formula, space group, functional, energy of mixing from PtSiS and PtSnS in the Pca21 structure [meV/atom]
Pt4Sn3SiS4, #1, OFR2, 30.23